Calculated properties

corundum (Al2O3), Y–Y complex (Y_Al–Y_Al), charge +2, spin 1, about C1 symmetry, nucleus: O with 3 Al at 1.89 to 2.01 Å and 1 Y at 2.52 Å, 7.33 Å from the atom with the most spin by HSE06 => PAW-sphere p spin population of the atom 0.511 electrons
monoclinic HfO2, Sn–N complex (Sn_Hf–N_i), charge +2, spin 1/2, about C1 symmetry, nucleus: O with 1 N at 1.34 Å and 2 Hf at 2.19 to 2.26 Å, 1.34 Å from the atom with the most spin by HSE06 => PAW-sphere p spin population of the atom 0.113 electrons